Within r²SCAN+rVV10//rev-vdW-DF2, the reaction Ir(acac)3* → Ir(CH3C(O)CC(CH3)O)(acac)2* + H* on Ir(211) precovered with 4.4 Al per nm² (1.82 nm² cell, acac: acetylacetonate) (remark: the same calculation in rev-vdW-DF2 missed its lab check on clean surfaces' barriers) is found to have a transition-state energy relative to the adsorbed reactant of 0.34 eV and an ETS relative to the gas-phase reactant of -3.44 eV.
Within RPBE//rev-vdW-DF2, loss of a C atom from CH3C* to the Rh(100) surface, leaving CH3* + C* is found to have a transition-state energy relative to the adsorbed reactant of 1.23 eV.
the reaction Al(C2H5)3* → Al(C2H5)2* + C2H5* on Al/Ni-terminated NiAl(110) precovered with 1.2 acac per nm² (1.64 nm² cell, acac: acetylacetonate) was studied in RPBE//rev-vdW-DF2 (remark: the reactant is unbound in this method, so this means little), where its transition-state energy relative to the adsorbed reactant equals 0.26 eV.
Within RPBE//rev-vdW-DF2, the reaction Ru(tmm)(CO)3* → Ru(CH2C(CH)CH2)(CO)3* + H* on Ru(10-15) precovered with 8.9 CO per nm² (1.69 nm² cell, tmm: trimethylenemethane) (remark: an adsorbed state may be short-lived; the reactant is unbound in this method, so this means little) is found to have a transition-state energy relative to the adsorbed reactant of 1.39 eV.
Within RPBE//rev-vdW-DF2, SiH2I2* → SiHI2* + H* on O-precovered, Si-terminated tetragonal WSi2(112) (12.9 O/nm²) (slab area 1.24 × 10⁻¹⁴ cm² per cell) (remark: the surface itself rearranges; it may split as it lands; may include a further rebuilding of the surface; the reactant is unbound in this method, so this means little) is found to have a transition-state energy relative to the adsorbed reactant of 1.35 eV.
Within optB88-vdW//rev-vdW-DF2, the loss of one H atom from adsorbed CH2N to the Co/Si-terminated CoSi2(110) surface, leaving HCN* and H* (remark: the same calculation in rev-vdW-DF2 missed its lab check) is found to have a transition-state energy relative to the adsorbed reactant of 1.18 eV.
the reaction Mo((CH3)3CN)2Cl2* → Mo((CH3)3CN)2Cl* + Cl* on Mo(110) precovered with 3.4 C2H5 per nm² (1.75 nm² cell) was studied in r²SCAN+rVV10//rev-vdW-DF2 (remark: the same calculation in rev-vdW-DF2 missed its lab check on clean surfaces' barriers; it may split as it lands; the saddle has no imaginary mode on a rigid slab), where its transition-state energy relative to the adsorbed reactant equals 0.06 eV.
Within RPBE//rev-vdW-DF2, the reaction SiH* → H* + Si* on Si-terminated Mo3Si(110) precovered with 14.8 Si per nm² (slab area 1.35 × 10⁻¹⁴ cm² per cell) (remark: an adsorbed state may be short-lived; the layer has a lower arrangement that the search missed) is found to have a transition-state energy relative to the adsorbed reactant of 0.71 eV.
the reaction Ni(dmap)2* → Ni(dmap)* + dmap* on Ni/Si-terminated NiSi(111) precovered with 2.6 N(CH3)2 per nm² (1.54 nm² cell, dmap: 1-dimethylamino-2-propoxide) was studied in RPBE//rev-vdW-DF2 (remark: the layer rearranges into a higher form than its reference, and a lower one may exist; the reactant is unbound in this method, so this means little), where its transition-state energy relative to the adsorbed reactant equals 0.11 eV.
the reaction Ru(chd)(CO)3* → Ru(cyclo[CH2CHCHCHCHCH])(CO)3* + H* on Al-terminated RuAl(100) precovered with 1.9 CH3CH(CH2)CH3 per nm² (1.61 nm² cell, chd: 1,3-cyclohexadiene) was studied in rev-vdW-DF2 (remark: this method missed its lab check on clean surfaces' barriers), where its transition-state energy relative to the adsorbed reactant equals 1.17 eV.
Within RPBE//rev-vdW-DF2, the reaction Hf(CH3)(Cp)* → Hf(CH3)* + (Cp)* on Hf/N-terminated HfN(100) (remark: DFT didn't follow the whole path) is found to have a transition-state energy relative to the adsorbed reactant of 1.90 eV.
the reaction Co(iPr-amd)2* → Co(CH3CH(CH2)NC(CH3)NCH(CH3)CH3)(iPr-amd)* + H* on Co/Si-terminated CoSi(100) precovered with 14.1 Si per nm² (1.56 nm² cell, iPr-amd: N,N'-diisopropylacetamidinate) was studied in optB88-vdW//rev-vdW-DF2 (remark: the same calculation in rev-vdW-DF2 missed its lab check on clean surfaces' barriers; the surface itself rearranges; DFT didn't follow the whole path), where its transition-state energy relative to the adsorbed reactant equals 2.15 eV and its ETS relative to the gas-phase reactant equals -0.41 eV.